Computed values

transition-state theory on ωB97M-V//r2SCAN+rVV10 predicts that the reaction N-H* + IMe → N* and (IMe·H)* (IMe = 1,3-dimethylimidazol-2-ylidene) on a-Si$_3$N$_4$ with 4.3 NH$_2$/nm² and 4.3 NH/nm² (cell footprint 1.16 nm², gas pressure set to 10 Pa) (remark: r2SCAN+rVV10 missed its lab check on sticking probabilities; its edge-sharing tetrahedra may be unusually reactive; one patch of a glass that a learned potential made; the product can fall back, so it assumes a further step that takes 1 s; the slab has a lower form) has a lg(r$_{net}$ / s⁻¹) per site, competing pathways excluded, T = 150 °C of -8.2, a lg(r$_{net}$ / s⁻¹) per site, competing pathways excluded, T = 250 °C of -9.3, a lg(r$_{net}$ / s⁻¹) per site, competing pathways excluded, T = 350 °C of -10.0 and a lg(r$_{net}$ / s⁻¹) per site, competing pathways excluded, T = 450 °C of -10.5.

transition-state theory on optB88-vdW//r2SCAN+rVV10 gives the reaction Mo(NMe2)4 → Mo(NMe2)3* + NMe2* (Mo(NMe2)4 = tetrakis(dimethylamido)molybdenum) at a full inhibitor layer of (dimethylamino)trimethylsilane (bound by SiMe3(NMe2) → SiC5H14N* + ½ H2; 2.0 per nm²), less one molecule per cell, on bare Mo(110) surface (cell footprint 1.54 nm², gas pressure set to 10 Pa) (remark: not checked against measurements; with estimated vibrations) a lg(r$_{net}$ / s⁻¹) per site, competing pathways excluded, T = 150 °C of 4.2, a lg(r$_{net}$ / s⁻¹) per site, competing pathways excluded, T = 250 °C of 4.1 and a lg(r$_{net}$ / s⁻¹) per site, competing pathways excluded, T = 350 °C of 3.9.

transition-state theory on rev-vdW-DF2//r2SCAN+rVV10 gives the reaction O-H* + MoCl5 → O-MoCl4* + HCl at a full inhibitor layer of pivalic acid (bound by tBuCOOH + OH* → C5H9O2* + H2O; 2.8 per nm²), less one molecule per cell, on amorphous SiO2 with 4.1 OH per nm² (1.45 nm² cell, gas at 10 Pa) (remark: not checked against measurements; one patch of a glass that a learned potential made; the slab has a lower form; with estimated vibrations) a lg(r$_{net}$ / s⁻¹) per site, competing pathways excluded, T = 250 °C of -2.0, a lg(r$_{net}$ / s⁻¹) per site, competing pathways excluded, T = 400 °C of -1.7 and a lg(r$_{net}$ / s⁻¹) per site, competing pathways excluded, T = 550 °C of -1.4.

transition-state theory on optB88-vdW//r2SCAN+rVV10 predicts that the reaction [C4H9O3P]H* + MoCl5 → [C4H9O3P]MoCl4* + HCl at a full inhibitor layer of butylphosphonic acid (bound by BuPO3H2 + OH* → PC4H10O3* + H2O; 3.3 per nm²), less one molecule per cell, on OH-terminated amorphous HfO$_2$ (6.7 OH nm⁻²) (cell footprint 1.19 nm², gas pressure set to 10 Pa) (remark: not checked against measurements; from a constrained structure, not a true saddle; one patch of a glass that a learned potential made; the true top may be higher; with estimated vibrations) has a lg(r$_{net}$ / s⁻¹) per site, competing pathways excluded, T = 250 °C of -4.9, a lg(r$_{net}$ / s⁻¹) per site, competing pathways excluded, T = 400 °C of -4.2 and a lg(r$_{net}$ / s⁻¹) per site, competing pathways excluded, T = 550 °C of -3.8.

transition-state theory on r2SCAN+rVV10 gives the reaction Ru(EtCp)(dmpd) → C14H19Ru* + H* (by C-H scission; Ru(EtCp)(dmpd) = (2,4-dimethylpentadienyl)(ethylcyclopentadienyl)ruthenium) at a full inhibitor layer of butanal (bound by butanal → C4H7O* + ½ H2; 3.8 per nm²) on bare Ru(0001) surface (cell footprint 1.57 nm², gas pressure set to 10 Pa) (remark: not checked against measurements; assumes that the H is carried off; with estimated vibrations) a lg(r$_{net}$ / s⁻¹) per site, competing pathways excluded, T = 150 °C of -6.8, a lg(r$_{net}$ / s⁻¹) per site, competing pathways excluded, T = 250 °C of -5.7 and a lg(r$_{net}$ / s⁻¹) per site, competing pathways excluded, T = 350 °C of -4.9.

transition-state theory on r2SCAN+rVV10 predicts that the reaction O-H* + BuCN → O-(BuCN·H)* (BuCN = pentanenitrile) on OH-terminated amorphous Al$_2$O$_3$ (7.2 OH nm⁻²) (cell footprint 1.11 nm², gas pressure set to 10 Pa) (remark: this method missed its lab check on sticking probabilities; a higher saddle may lie on the way; one patch of a glass that a learned potential made; the product can fall back, so it assumes a further step that takes 1 s; the slab has a lower form) has a lg(r$_{net}$ / s⁻¹) per site, competing pathways excluded, T = 150 °C of -7.5, a lg(r$_{net}$ / s⁻¹) per site, competing pathways excluded, T = 250 °C of -8.8, a lg(r$_{net}$ / s⁻¹) per site, competing pathways excluded, T = 350 °C of -9.7 and a lg(r$_{net}$ / s⁻¹) per site, competing pathways excluded, T = 450 °C of -10.4.

transition-state theory on rev-vdW-DF2//r2SCAN+rVV10 predicts that the reaction SiH2I2 → SiH2I* + I* at a full inhibitor layer of aniline (bound by aniline → C6H6N* + ½ H2; 2.0 per nm²) on bare W(110) surface (cell footprint 1.48 nm², gas pressure set to 10 Pa) (remark: not checked against measurements; an upper limit; with estimated vibrations) has a lg(r$_{net}$ / s⁻¹) per site, competing pathways excluded, T = 250 °C of 4.1, a lg(r$_{net}$ / s⁻¹) per site, competing pathways excluded, T = 400 °C of 4.1 and a lg(r$_{net}$ / s⁻¹) per site, competing pathways excluded, T = 550 °C of 4.0.

transition-state theory on optB88-vdW//r2SCAN+rVV10 gives the reaction Ru(EtCp)2 → C14H17Ru* + H* (by C-H scission; Ru(EtCp)2 = bis(ethylcyclopentadienyl)ruthenium) at a full inhibitor layer of acetylacetone (enol) (bound by Hacac → C5H7O2* + ½ H2; 2.7 per nm²), less one molecule per cell, on bare Co(0001) (1.47 nm² cell, gas at 10 Pa) (remark: not checked against measurements; an unconfirmed saddle; assumes that the H is carried off; the inhibitors move aside, over an unknown barrier; with estimated vibrations) a lg(r$_{net}$ / s⁻¹) per site, competing pathways excluded, T = 150 °C of 3.9, a lg(r$_{net}$ / s⁻¹) per site, competing pathways excluded, T = 250 °C of 3.1 and a lg(r$_{net}$ / s⁻¹) per site, competing pathways excluded, T = 350 °C of 2.4.

transition-state theory on optB88-vdW//r2SCAN+rVV10 predicts that the reaction [C6H6N]* + MoOF4 → F* + [C6H6N]MoOF3* at a full inhibitor layer of aniline (bound by aniline → C6H6N* + ½ H2; 4.5 per nm²) on bare TiN(100) (1.78 nm² cell, gas at 10 Pa) (remark: not checked against measurements; from a constrained structure, not a true saddle; in the adsorbed product the ligand only bridges to the surface; other bonds change too; the adsorbed precursor is ionized, so this holds only at about one per cell; the top may be a constrained point on the way into the layer; with estimated vibrations) has a lg(r$_{net}$ / s⁻¹) per site, competing pathways excluded, T = 250 °C of -7.6, a lg(r$_{net}$ / s⁻¹) per site, competing pathways excluded, T = 400 °C of -5.9 and a lg(r$_{net}$ / s⁻¹) per site, competing pathways excluded, T = 550 °C of -4.7.

transition-state theory on rev-vdW-DF2//r2SCAN+rVV10 gives the reaction O-H* + Ru(tmm)(CO)3 → O-Ru(CO)3(tmm·H)* (Ru(tmm)(CO)3 = tricarbonyl(trimethylenemethane)ruthenium) at a full inhibitor layer of butylphosphonic acid (bound by BuPO3H2 + OH* → PC4H10O3* + H2O; 1.4 per nm²) on a-WO$_3$ with 4.1 OH/nm² (W native oxide model) (cell footprint 1.46 nm², gas pressure set to 10 Pa) (remark: not checked against measurements; one patch of a glass that a learned potential made; the product can fall back, so it assumes a further step that takes 1 s; with estimated vibrations) a lg(r$_{net}$ / s⁻¹) per site, competing pathways excluded, T = 150 °C of -6.9, a lg(r$_{net}$ / s⁻¹) per site, competing pathways excluded, T = 250 °C of -8.2 and a lg(r$_{net}$ / s⁻¹) per site, competing pathways excluded, T = 350 °C of -9.1.

transition-state theory on r2SCAN+rVV10 predicts that the reaction Hf(MeCp)2Me(OMe) → Hf(MeCp)2(OMe)* + Me* (Hf(MeCp)2Me(OMe) = methoxo(methyl)bis(methylcyclopentadienyl)hafnium) at a full inhibitor layer of butylphosphonic acid (bound by BuPO3H2 → PC4H10O3* + ½ H2; 5.4 per nm²) on bare Cu(111) surface (cell footprint 1.48 nm², gas pressure set to 10 Pa) (remark: not checked against measurements; a product has no bond to the surface, and might desorb; a surface atom is drawn up, over an unknown barrier; from a constrained structure, not a true saddle; the inhibitors move aside, over an unknown barrier; the product can fall back, so it assumes a further step that takes 1 s; the top may be a constrained point on the way into the layer; with estimated vibrations) has a lg(r$_{net}$ / s⁻¹) per site, competing pathways excluded, T = 150 °C of -43.7, a lg(r$_{net}$ / s⁻¹) per site, competing pathways excluded, T = 250 °C of -38.3 and a lg(r$_{net}$ / s⁻¹) per site, competing pathways excluded, T = 350 °C of -34.6.

transition-state theory on rev-vdW-DF2//r2SCAN+rVV10 gives the reaction pyridine → C5H5N* (in which the surface's Si-Si bond parts) on H-passivated Si(100)-2×1 with each dimer atom bonded to one H (cell footprint 1.18 nm², gas pressure set to 10 Pa) (remark: this method missed its lab check on sticking probabilities; the product can fall back, so it assumes a further step that takes 1 s) a lg(r$_{net}$ / s⁻¹) per site, competing pathways excluded, T = 150 °C of -13.1, a lg(r$_{net}$ / s⁻¹) per site, competing pathways excluded, T = 250 °C of -13.1, a lg(r$_{net}$ / s⁻¹) per site, competing pathways excluded, T = 350 °C of -13.1 and a lg(r$_{net}$ / s⁻¹) per site, competing pathways excluded, T = 450 °C of -13.1.

transition-state theory on optB88-vdW//r2SCAN+rVV10 gives the reaction [C5H7O2]* + Ru(EtCp)2 → EtCp* + [C5H7O2]Ru(EtCp)* (Ru(EtCp)2 = bis(ethylcyclopentadienyl)ruthenium) at a full inhibitor layer of acetylacetone (enol) (bound by Hacac + OH* → C5H7O2* + H2O; 3.1 per nm²), less one molecule per cell, on OH-terminated amorphous Ta$_2$O$_5$ (4.7 OH nm⁻²) (cell footprint 1.27 nm², gas pressure set to 10 Pa) (remark: not checked against measurements; a lower path may exist; from a constrained structure, not a true saddle; one patch of a glass that a learned potential made; the constraint may raise the top; the product can fall back, so it assumes a further step that takes 1 s; the slab has a lower form; with estimated vibrations) a lg(r$_{net}$ / s⁻¹) per site, competing pathways excluded, T = 150 °C of -38.8, a lg(r$_{net}$ / s⁻¹) per site, competing pathways excluded, T = 250 °C of -31.1 and a lg(r$_{net}$ / s⁻¹) per site, competing pathways excluded, T = 350 °C of -27.7.